DFT results

[r²SCAN-D4//ωB97X-D3(BJ)] gaseous TaCl(OMe), name: chloro(methoxo)tantalum (remark: a ground state's spin is unsure): relative electronic energy of the quartet state (doublet = 0) = -0.06 eV
[B2GP-PLYP-D3(BJ)//ωB97X-D3(BJ)] gaseous WCpH⁻, doublet, anion of: (cyclopentadienyl)hydridotungsten: relative electronic energy of the quartet state (doublet = 0) = 0.42 eV
[PBE0-D3(BJ)//ωB97X-D3(BJ)] gaseous NiF(dmap)⁺, doublet, cation of: (1-dimethylamino-2-propoxo)fluoronickel: relative electronic energy of the quartet state (doublet = 0) = 0.48 eV
[B2GP-PLYP-D3(BJ)//ωB97X-D3(BJ)] gaseous ZrClI⁻, doublet, anion of: chloroiodozirconium (remark: a ground state's spin is unsure): relative electronic energy of the quartet state (doublet = 0) = 0.24 eV
[PBE0-D3(BJ)//ωB97X-D3(BJ)] gaseous Ru(CO)2⁺, doublet, cation of: dicarbonylruthenium: relative electronic energy of the quartet state (doublet = 0) = 0.34 eV
[B2GP-PLYP-D3(BJ)//ωB97X-D3(BJ)] gaseous W(NtBu)2⁻, doublet, anion of: bis(tert-butylimido)tungsten: relative electronic energy of the quartet state (doublet = 0) = 0.36 eV
[r²SCAN-D4//ωB97X-D3(BJ)] gaseous IrCl3⁻, doublet, anion of: iridium trichloride (remark: a ground state's spin is unsure): relative electronic energy of the quartet state (doublet = 0) = 0.10 eV
[ωB97M-V//ωB97X-D3(BJ)] gaseous RhCl2(OH)⁻, doublet, anion of: dichloro(hydroxo)rhodium: relative electronic energy of the quartet state (doublet = 0) = 0.38 eV
[ωB97M-V//ωB97X-D3(BJ)] gaseous RhCl(CO)⁺, doublet, cation of: carbonylchlororhodium: relative electronic energy of the quartet state (doublet = 0) = 0.33 eV
[B2GP-PLYP-D3(BJ)//ωB97X-D3(BJ)] gaseous Ru(allyl)I⁺, doublet, cation of: (allyl)iodoruthenium (remark: a ground state's spin is unsure): relative electronic energy of the quartet state (doublet = 0) = 0.17 eV
[r²SCAN-D4//ωB97X-D3(BJ)] gaseous NbF3⁻, doublet, anion of: niobium trifluoride (remark: a ground state's spin is unsure): relative electronic energy of the quartet state (doublet = 0) = -0.07 eV
[PBE0-D3(BJ)//ωB97X-D3(BJ)] gaseous PdCp(NH2)⁺, doublet, cation of: amido(cyclopentadienyl)palladium: relative electronic energy of the quartet state (doublet = 0) = 0.45 eV
[PBE0-D3(BJ)//ωB97X-D3(BJ)] gaseous Mo(CO)3⁺, doublet, cation of: tricarbonylmolybdenum: relative electronic energy of the quartet state (doublet = 0) = 0.30 eV
[PBE0-D3(BJ)//ωB97X-D3(BJ)] gaseous RhO(OH)⁺, doublet, cation of: hydroxooxorhodium: relative electronic energy of the quartet state (doublet = 0) = 0.30 eV
[r²SCAN-D4//ωB97X-D3(BJ)] gaseous ReO(NMe2)⁻, doublet, anion of: (dimethylamido)oxorhenium: relative electronic energy of the quartet state (doublet = 0) = 0.36 eV
[r²SCAN-D4//ωB97X-D3(BJ)] gaseous IrF5⁻, doublet, anion of: iridium pentafluoride: relative electronic energy of the quartet state (doublet = 0) = 0.09 eV